Compound, Symmetry, Method, Remark, Net moment [μB per atom]
orthorhombic Ca1 Rb2 Se2, Ibam, r²SCAN+rVV10, -, 0.00
MoSn15Ge8Si7As, P1, r²SCANh, the magnetic order is undecided, 0.00
TmLuO2(O2), P-1, r²SCAN+rVV10, 4f moments left out, 0.00
monoclinic LaTaO4 (lanthanum tantalate), P2/c, r²SCAN0, -, 0.00
BaLaHf2N4, P4/nmm, r²SCAN, -, 0.00
monoclinic Be1 Ga2 N4 Si1, Pc, HSE06, -, 0.00
cubic B1 Pt6 Sc2, Fm-3m, r²SCAN, -, 0.00
orthorhombic ordered Cu2Te2.5Se0.5, Pmmn, r²SCAN+rVV10, -, 0.00